First-principles data

Formula & Case & Method & Remark & Result \\
\hline
hydroxylated monoclinic HfO$_2$($\bar{1}$11) slab with a terminal OH density of 2.3 nm⁻² and a bridging OH density of 2.3 nm⁻² & reaction O-H* + HfCp(NMe2)3 → O-Hf(C5H5)(NMe2)2* + HNMe2 (HfCp(NMe2)3 = (cyclopentadienyl)tris(dimethylamido)hafnium), 1.31 nm² surface unit cell, gas-phase pressure of 10 Pa & transition-state theory on ωB97M-V//r2SCAN+rVV10 & r2SCAN+rVV10 missed its lab check on sticking probabilities; a lower path may exist & log10(r$_{net}$ / s⁻¹) per site at 150 °C, competing reactions neglected 4.1; log10(r$_{net}$ / s⁻¹) per site at 250 °C, competing reactions neglected 4.1; log10(r$_{net}$ / s⁻¹) per site at 350 °C, competing reactions neglected 4.0; log10(r$_{net}$ / s⁻¹) per site at 450 °C, competing reactions neglected 3.9 \\
clean (100) surface of TiN & reaction MoCl5 → MoCl4* + Cl* at a full inhibitor layer of imidazole (bound by imidazole → C3H3N2* + ½ H2; 3.9 per nm²), 1.78 nm² surface unit cell, gas-phase pressure of 10 Pa & transition-state theory on r2SCAN+rVV10 & not checked against measurements; from a constrained structure, not a true saddle; other bonds change too; the product can fall back, so it assumes a further step that takes 1 s; with estimated vibrations & log10(r$_{net}$ / s⁻¹) per site at 250 °C, competing reactions neglected 4.1; log10(r$_{net}$ / s⁻¹) per site at 400 °C, competing reactions neglected 1.3; log10(r$_{net}$ / s⁻¹) per site at 550 °C, competing reactions neglected -1.6 \\
bare W(110) & reaction Ta(NMe2)5 → Ta(NMe2)4* + NMe2* (Ta(NMe2)5 = pentakis(dimethylamido)tantalum) at a full inhibitor layer of aniline (bound by aniline → C6H6N* + ½ H2; 2.7 per nm²), 1.48 nm² cell, gas at 10 Pa & transition-state theory on optB88-vdW//r2SCAN+rVV10 & not checked against measurements; a product has no bond to the surface, and might desorb; with estimated vibrations & log10(r$_{net}$ / s⁻¹) per site at 150 °C, competing reactions neglected -25.1; log10(r$_{net}$ / s⁻¹) per site at 250 °C, competing reactions neglected -21.5; log10(r$_{net}$ / s⁻¹) per site at 350 °C, competing reactions neglected -19.9 \\
amorphous SiO$_2$ with 4.1 OH/nm² & reaction O-H* + Ir(acac)3 → O-Ir(acac)2* + Hacac (Ir(acac)3 = tris(acetylacetonato)iridium) at a full inhibitor layer of (dimethylamino)trimethylsilane (bound by SiMe3(NMe2) + H* → SiC3H9* + C2H7N; 2.8 per nm²), less one molecule per cell,, 1.45 nm² surface unit cell, gas-phase pressure of 10 Pa & transition-state theory on HSE06-D3(BJ)//r2SCAN+rVV10 & not checked against measurements; from a constrained structure, not a true saddle; one patch of a glass that a learned potential made; the slab has a lower form; the top may be a constrained point on the way into the layer; with estimated vibrations & log10(r$_{net}$ / s⁻¹) per site at 150 °C, competing reactions neglected -14.6; log10(r$_{net}$ / s⁻¹) per site at 250 °C, competing reactions neglected -12.6; log10(r$_{net}$ / s⁻¹) per site at 350 °C, competing reactions neglected -11.3 \\
bare Cu(111) & reaction Ta(NMe2)5 → Ta(NMe2)4* + NMe2* (Ta(NMe2)5 = pentakis(dimethylamido)tantalum) at a full inhibitor layer of aniline (bound by aniline → C6H6N* + ½ H2; 5.4 per nm²), 1.48 nm² cell, gas at 10 Pa & transition-state theory on rev-vdW-DF2//r2SCAN+rVV10 & not checked against measurements; a higher saddle may lie on the way; a product has no bond to the surface, and might desorb; a surface atom is drawn up, over an unknown barrier; an unconfirmed saddle; the product can fall back, so it assumes a further step that takes 1 s; with estimated vibrations & log10(r$_{net}$ / s⁻¹) per site at 150 °C, competing reactions neglected -35.3; log10(r$_{net}$ / s⁻¹) per site at 250 °C, competing reactions neglected -31.4; log10(r$_{net}$ / s⁻¹) per site at 350 °C, competing reactions neglected -28.8 \\
bare Ru(0001) & reaction C4H7O2* + H2 → nPrCOOH + H* at a full inhibitor layer of butanoic acid (bound by nPrCOOH → C4H7O2* + ½ H2; 6.3 per nm²), 1.57 nm² cell, gas at 10 Pa & transition-state theory on r2SCAN+rVV10 & this method missed its lab check on layers' densities and losses & log10(r$_{net}$ / s⁻¹) per site at 150 °C, competing reactions neglected -10.9; log10(r$_{net}$ / s⁻¹) per site at 250 °C, competing reactions neglected -6.9; log10(r$_{net}$ / s⁻¹) per site at 350 °C, competing reactions neglected -4.2; log10(r$_{net}$ / s⁻¹) per site at 450 °C, competing reactions neglected -2.3 \\